DFT results

α-cristobalite SiO$_{2}$(101) slab bearing 4.9 single silanols (≡Si-OH) per square nanometer of surface, band of the O-H stretch of weakly hydrogen-bonded OH bonded to Hf and Si (one mode per cell) at the reacting site after the step B-O-H* + Hf(NMe2)4 → B-O-Hf(NMe2)3* + HNMe2 (earlier: BCl3 binds at O-H and loses Cl as HCl, then H2O replaces the grafted group's Cl with OH, releasing HCl (twice)), 1.6 nm² cell by r2SCAN+rVV10 (remark: the product may have lower forms) → mean length of the stretching bonds 0.974 Å, Cartesian force constant between the bond's two atoms (along the bond) 43.8 eV/Å², hydrogen-bond length from H to N 2.28 Å